{"formula": "Ba3InB9O18", "sg": "P6_3/m", "xc": "r2SCAN shifted to the HSE06 gap", "ordinary refractive index at 589 nm": 1.72, "RI at 589 nm (along c)": 1.63}